Crystal & Symmetry & System & Method & Net spin moment of the cell [μB] & Largest spin moment on one atom [μB] \\
\hline
CSn & P6$_3$mc & vanadium replacing Sn (site 2 of 2), 6.25% V-doped, under +0.8% (0001) epitaxial strain & PBE & 1 & 1.108 \\
BaMgSe$_2$ & R$\bar{3}$m & $\mathrm{As_{Se}}$, 1 of 14 replaced & PBE & 0.999 & 0.276 \\